DFT results

Formula & Theory & Remark & Result \\
\hline
amorphous Si37N23H22C18 at 2.728 g/cm³ & r²SCAN+rVV10 & a learned potential made the glass & modulus of elasticity 235 GPa; mean nearest-neighbour bond distance 1.826 Å; ΔE$_{form}$ -0.423 eV/atom; P 0.66 GPa \\
glassy In$_{2}$O$_{3}$-ZnO (molar ratio 40.8:59.2) & r²SCAN with HSE06's shift & a learned potential made the glass & index of refraction (n) for 633 nm light 2.162 \\
amorphous As42Ge11Se47 & HSE06 & a learned potential made the glass & computed gap without tail states 2.09 eV \\
glassy Ge$_{5}$Si$_{28}$Te$_{45}$S$_{22}$ (at.%) & r²SCAN & a learned potential made the glass & ε$_{s}$ 9.66 \\
glassy Bi$_{2}$O$_{3}$–ZrO$_{2}$ (33.3 mol% Bi$_{2}$O$_{3}$, 66.7 mol% ZrO$_{2}$) & r²SCAN with HSE06's shift & a learned potential made the glass & computed E$_{Tauc}$ 3.65 eV; index of refraction (n) for 633 nm light 2.275 \\
glassy Ga$_{11}$Ge$_{13.5}$Sb$_{13}$Se$_{62.5}$ (at.%) & a learned potential & - & mass per unit volume 4.640 g/cm3; number density 33.81 atoms/nm³; mean coordination number 2.769 \\
glassy C$_{56}$H$_{44}$ (ρ = 2.236 g/cm³) & r²SCAN+rVV10 & a learned potential made the glass & modulus of elasticity 273 GPa; mean coordination number 3.67; mean nearest-neighbour bond distance 1.499 Å; ΔE$_{form}$ 0.212 eV/atom; P 19 GPa \\
glassy Ge$_{29}$As$_{8}$Se$_{28}$S$_{35}$ (at.%) & r²SCAN+rVV10 & a learned potential made the glass & density (d) 3.496 g/cm3; modulus of elasticity 16.5 GPa; mean coordination number 2.66; mean nearest-neighbour bond distance 2.316 Å; ΔE$_{form}$ -0.215 eV/atom \\